crystal & case & theory & remark & E$_{a}$ from the adsorbed state [eV] \\
\hline
bare Cu(111) & reaction Cu(dmap)2 → C10H23CuN2O2* + H* (by C-H scission; Cu(dmap)2 = bis(1-dimethylamino-2-propoxo)copper), 1.48 nm² cell & RPBE//r²SCAN+rVV10 & r2SCAN+rVV10 missed its lab check on barriers; a lower, reacted state exists & 0.74 \\